- the gas-phase reaction Al(CH3CH(CH3)O)(CH3)2 + B(OH)(OSiH3)2 → Al(OB(OSiH3)2)(CH3)2 + CH3CH(CH3)OH, second reactant: a molecular model of boron's hydroxyl; surface modeled: silica: r2SCAN-D4//ωB97X-D3(BJ) (remark: not checked against measurements; the pair has a much lower bound form, so the molecule may stay on the site instead; the new group bends back onto the metal, which a surface may not allow) enthalpy of reaction at 298 K -16.5 kJ/mol
- gas-phase silylation SiH2Cl2 + SiH2Cl2 → SiH2ClSiHCl2 + HCl: CCSD(T)//ωB97X-D3(BJ) (remark: not checked against measurements) enthalpy of reaction at 298 K 99.3 kJ/mol
- gas-phase reaction Bi(NHtBu)3 → Bi(NH2)(NHtBu)2 + Me2C=CH2: ωB97M-V//PBE0-D3(BJ) (remark: not checked against measurements) reaction enthalpy at 298 K 67.0 kJ/mol, Gibbs energy change on reaction at 298 K and 1 bar 8 kJ/mol, Gibbs energy change on reaction at 500 K and 1 bar -35 kJ/mol, Gibbs energy change on reaction at 700 K and 1 bar -78 kJ/mol
- gas-phase reaction CH3CCC(CH3)O → CH3C(O)CCCH2 + H: PBE0-D3(BJ) (remark: not checked against measurements) reaction enthalpy at 298 K 356.1 kJ/mol, reaction entropy ΔS at T = 298 K and p = 1 bar 113 J/(mol K)
- gas-phase F/N(CH₃)₂ exchange between NbF₅ and Al(N(CH₃)₂)3 yielding Nb(N(CH₃)₂)F₄ and Al(N(CH₃)₂)2F: PW6B95-D3(BJ)//ωB97X-D3(BJ) (remark: not checked against measurements) enthalpy of reaction at 298 K -65.8 kJ/mol
- the gas-phase reaction AsI3 + NH3 → AsI2(NH2) + HI: PBE0-D3(BJ) (remark: not checked against measurements) reaction enthalpy at 298 K 67.6 kJ/mol, reaction entropy ΔS_r (298 K, 1 bar) 13 J/(mol K)
- the gas-phase reaction Zr(NiPr2)(OMe)3 → Zr(NHiPr)(OMe)3 + propene: ωB97M(2)//PBE0-D3(BJ) (remark: not checked against measurements) reaction enthalpy at 298 K 73.0 kJ/mol
- gas-phase reaction Al(C2H5)2(EtCp) → AlH(C2H5)(EtCp) + C2H4: rev-vdW-DF2//PBE0-D3(BJ) (remark: the same calculation in ωB97M-V missed its lab check) reaction enthalpy at 298 K 106.7 kJ/mol
- NbI₄ + HI abstraction channel of the gas-phase H + NbI₅ reaction: PBE0-D3(BJ)//ωB97X-D3(BJ) (remark: the same calculation in ωB97M-V missed its lab check on transition metals' reaction enthalpies) enthalpy of reaction at 298 K -159.6 kJ/mol
- gas-phase reaction MoO2(acac)2 → MoO2(CH3C(O)CHC(CH2)O) + Hacac, Hacac: acetylacetone (enol), acac: acetylacetonate: ωB97M(2)//PBE0-D3(BJ) (remark: not checked against measurements) reaction enthalpy at 298 K 208.5 kJ/mol
- gas-phase reaction TiF4 + H2 → TiHF3 + HF: ωB97M-V//PBE0-D3(BJ) (remark: not checked against measurements) reaction enthalpy at 298 K 181.1 kJ/mol, Gibbs energy change on reaction at 298 K and 1 bar 170 kJ/mol, Gibbs energy change on reaction at 500 K and 1 bar 164 kJ/mol, Gibbs energy change on reaction at 700 K and 1 bar 157 kJ/mol
- the gas-phase reaction ZrCl3(NEtMe) → ZrCl3(NHMe) + C2H4: PBE0-D3(BJ) (remark: not checked against measurements) reaction enthalpy at 298 K 103.0 kJ/mol, reaction entropy ΔS_r (298 K, 1 bar) 167 J/(mol K)
- the gas-phase reaction Al(CH3CH(CH2)CH3)2(EtCp) → Al(CH3CH(CH2)CH3)(EtCp)(CH3) + CH3CHCH2: RPBE//PBE0-D3(BJ) (remark: not checked against measurements) reaction enthalpy at 298 K 35.1 kJ/mol
- gas-phase oxidative addition Rh(MeCp) + SiH2Cl2 → Rh(SiH2Cl)(MeCp)Cl: r2SCAN-D4//ωB97X-D3(BJ) (remark: the same calculation in ωB97M-V missed its lab check on transition metals' reaction enthalpies) enthalpy of reaction at 298 K -217.8 kJ/mol
- the gas-phase reaction HfI4 + NH3 → HfI3(NH2) + HI: r2SCAN-D4//PBE0-D3(BJ) (remark: not checked against measurements) reaction enthalpy at 298 K 58.3 kJ/mol
- gas-phase reaction Sn(NEt2)4 → Sn(NHEt)(NEt2)3 + C2H4: r2SCAN-D4//PBE0-D3(BJ) (remark: not checked against measurements) reaction enthalpy at 298 K 76.1 kJ/mol
- gas-phase reaction AlEt2Cl + H2O → AlEtCl(OH) + C2H6: ωB97M-V//PBE0-D3(BJ) (remark: not checked against measurements) reaction enthalpy at 298 K -144.7 kJ/mol, Gibbs energy change on reaction at 298 K and 1 bar -145 kJ/mol, Gibbs energy change on reaction at 500 K and 1 bar -146 kJ/mol, Gibbs energy change on reaction at 700 K and 1 bar -147 kJ/mol
- the gas-phase reaction AsH2(OiPr) → AsH3 + Me2CO: ωB97M-V//PBE0-D3(BJ) (remark: not checked against measurements) reaction enthalpy at 298 K 22.8 kJ/mol, Gibbs energy change on reaction at 298 K and 1 bar -25 kJ/mol, Gibbs energy change on reaction at 500 K and 1 bar -57 kJ/mol, Gibbs energy change on reaction at 700 K and 1 bar -88 kJ/mol
- gas-phase reaction Hf(NEtMe)4 → HfH(NEtMe)3 + MeN=CHMe: r2SCAN-D4//PBE0-D3(BJ) (remark: not checked against measurements) reaction enthalpy at 298 K 165.5 kJ/mol
- gas-phase reaction SnH3(CF3) → SnH2 + CHF3: ωB97M(2)//PBE0-D3(BJ) (remark: not checked against measurements) reaction enthalpy at 298 K 40.3 kJ/mol
- gas-phase reaction Co(acac)3 → Co(acac)2 + acac, acac: acetylacetonate: ωB97M-V//PBE0-D3(BJ) (remark: not checked against measurements) reaction enthalpy at 298 K 177.7 kJ/mol
- gas-phase reaction cyclo[C(CCH)CHCHCHCHCH] → cyclo[C(CCH)CHCHCCHCH] + H: rev-vdW-DF2//PBE0-D3(BJ) (remark: not checked against measurements) reaction enthalpy at 298 K 466.8 kJ/mol
- the gas-phase reaction CH3NHCH2CH2N(CH3)CH3 → CH3N(CH2)CH3 + CH3NHCH2: optB88-vdW//PBE0-D3(BJ) (remark: not checked against measurements) reaction enthalpy at 298 K 268.9 kJ/mol
- gas-phase reaction Al(CH3)ClF → Al(CH3)F + Cl: ωB97M(2)//PBE0-D3(BJ) (remark: not checked against measurements) reaction enthalpy at 298 K 499.0 kJ/mol
- gas-phase reaction SiH3CH2CHCH2 → CH3CHCH2 + SiH2: ωB97M-V//PBE0-D3(BJ) (remark: not checked against measurements) reaction enthalpy at 298 K 220.4 kJ/mol
- the gas-phase reaction Ir(MeCp)(CO)2 + NH3 → Ir(NH2)(CO)2 + MeCpH: CCSD(T)//PBE0-D3(BJ) (remark: not checked against measurements) reaction enthalpy at 298 K 156.7 kJ/mol
- the gas-phase reaction GeCl4 + NH3 → GeCl3(NH2) + HCl: ωB97M(2)//PBE0-D3(BJ) (remark: not checked against measurements) reaction enthalpy at 298 K 35.5 kJ/mol
- gas-phase reaction Cu(iPr-amd) → Cu(CH3) + CH3CH(CH3)NC(CH3)NCHCH3, iPr-amd: N,N'-diisopropylacetamidinate: rev-vdW-DF2//PBE0-D3(BJ) (remark: not checked against measurements) reaction enthalpy at 298 K 106.2 kJ/mol
- gas-phase reaction Te(NEtMe)2 + H2O → Te(NEtMe)(OH) + HNEtMe: r2SCAN-D4//PBE0-D3(BJ) (remark: not checked against measurements) reaction enthalpy at 298 K -1.3 kJ/mol
- gas-phase reaction SiCl2F2 → SiClF2 + Cl: ωB97M(2)//PBE0-D3(BJ) reaction enthalpy at 298 K 480.6 kJ/mol
- gas-phase reaction TaI5 + H2O → TaI4(OH) + HI: ωB97M(2)//PBE0-D3(BJ) (remark: not checked against measurements) reaction enthalpy at 298 K -0.9 kJ/mol
- the gas-phase reaction SiH3(iBu) → SiH2 + isobutane: ωB97M(2)//PBE0-D3(BJ) reaction enthalpy at 298 K 220.1 kJ/mol